Simulation summary

AgCoV<sub>4</sub> (P4/mmm, no. 123) | SevenNet-l3i5 (machine-learned potential) (remark: doubtful: the cell is unstable against strain in DFT) | elastic stiffness constant C<sub>11</sub>: 229.9 GPa | elastic stiffness constant C<sub>12</sub>: 64.67 GPa | elastic stiffness constant C<sub>13</sub>: 150.3 GPa | elastic stiffness constant C<sub>33</sub>: 210.4 GPa | elastic stiffness constant C<sub>44</sub>: 49.30 GPa
BiSeO (I4/mmm, no. 139) | MACE-MPA-0 (machine-learned potential) | elastic stiffness constant C<sub>11</sub>: 118.2 GPa | elastic stiffness constant C<sub>12</sub>: 76.71 GPa | elastic stiffness constant C<sub>13</sub>: 48.31 GPa | elastic stiffness constant C<sub>33</sub>: 127.0 GPa | elastic stiffness constant C<sub>44</sub>: -1.77 GPa
Cu<sub>2</sub>ScLuO<sub>2</sub>S<sub>2</sub> (P4mm, no. 99) | MACE-MPA-0 (machine-learned potential) | elastic stiffness constant C<sub>11</sub>: 163.3 GPa | elastic stiffness constant C<sub>12</sub>: 44.92 GPa | elastic stiffness constant C<sub>13</sub>: 44.31 GPa | elastic stiffness constant C<sub>33</sub>: 94.34 GPa | elastic stiffness constant C<sub>44</sub>: -35.48 GPa
SnCoIn<sub>2</sub> (P6<sub>3</sub>/mmc, no. 194) | PBEsol (remark: doubtful: the cell is unstable against strain in DFT) | elastic stiffness constant C<sub>11</sub>: 38.80 GPa | elastic stiffness constant C<sub>12</sub>: 152.6 GPa | elastic stiffness constant C<sub>13</sub>: 59.56 GPa | elastic stiffness constant C<sub>33</sub>: 86.31 GPa | elastic stiffness constant C<sub>44</sub>: 12.84 GPa
TaHfSi<sub>2</sub> (P4/mmm, no. 123) | PET-OMat-S (machine-learned potential) (remark: doubtful: the cell is unstable against strain in DFT) | elastic stiffness constant C<sub>11</sub>: 107.2 GPa | elastic stiffness constant C<sub>12</sub>: 218.4 GPa | elastic stiffness constant C<sub>13</sub>: 124.2 GPa | elastic stiffness constant C<sub>33</sub>: 210.1 GPa | elastic stiffness constant C<sub>44</sub>: 39.56 GPa
AuMnF<sub>6</sub> (R-3, no. 148) | CHGNet 0.3.0 (machine-learned potential) | elastic stiffness constant C<sub>11</sub>: 8.04 GPa | elastic stiffness constant C<sub>12</sub>: -8.47 GPa | elastic stiffness constant C<sub>13</sub>: 7.32 GPa | elastic stiffness constant C<sub>33</sub>: 46.28 GPa | elastic stiffness constant C<sub>44</sub>: 7.05 GPa
ZnAgNaS<sub>2</sub> (P3m1, no. 156) | BEEF-vdW (remark: doubtful: the cell is unstable against strain in DFT) | elastic stiffness constant C<sub>11</sub>: 43.49 GPa | elastic stiffness constant C<sub>12</sub>: 43.66 GPa | elastic stiffness constant C<sub>13</sub>: 14.03 GPa | elastic stiffness constant C<sub>33</sub>: 53.42 GPa | elastic stiffness constant C<sub>44</sub>: 10.17 GPa
Be<sub>4</sub>NaAs<sub>3</sub> (P4/mmm, no. 123) | PBEsol (remark: doubtful: the cell is unstable against strain in DFT) | elastic stiffness constant C<sub>11</sub>: 151.6 GPa | elastic stiffness constant C<sub>12</sub>: 3.74 GPa | elastic stiffness constant C<sub>13</sub>: 18.15 GPa | elastic stiffness constant C<sub>33</sub>: 77.12 GPa | elastic stiffness constant C<sub>44</sub>: -4.84 GPa
V6Sn2O (Fm-3m) | PBEsol (remark: doubtful: the cell is unstable against strain in DFT) | elastic stiffness constant C<sub>11</sub>: -26.57 GPa | elastic stiffness constant C<sub>12</sub>: 296.2 GPa | elastic stiffness constant C<sub>44</sub>: 46.00 GPa
Nb<sub>2</sub>HfYGe<sub>2</sub> (P4mm, no. 99) | PET-MAD-S 1.6 (machine-learned potential) | elastic stiffness constant C<sub>11</sub>: 128.1 GPa | elastic stiffness constant C<sub>12</sub>: 142.8 GPa | elastic stiffness constant C<sub>13</sub>: 63.05 GPa | elastic stiffness constant C<sub>33</sub>: 195.9 GPa | elastic stiffness constant C<sub>44</sub>: 68.02 GPa
KIBr<sub>2</sub> (R-3m, no. 166) | PBEsol | elastic stiffness constant C<sub>11</sub>: 8.14 GPa | elastic stiffness constant C<sub>12</sub>: 6.72 GPa | elastic stiffness constant C<sub>13</sub>: 8.52 GPa | elastic stiffness constant C<sub>33</sub>: 21.78 GPa | elastic stiffness constant C<sub>44</sub>: 0.17 GPa
ZrCd<sub>2</sub>N<sub>2</sub> (P-3m1, no. 164) | PET-OMAD-S (machine-learned potential) (remark: doubtful: the cell is unstable against strain in DFT) | elastic stiffness constant C<sub>11</sub>: 261.6 GPa | elastic stiffness constant C<sub>12</sub>: 87.29 GPa | elastic stiffness constant C<sub>13</sub>: 72.71 GPa | elastic stiffness constant C<sub>33</sub>: 199.4 GPa | elastic stiffness constant C<sub>44</sub>: -41.76 GPa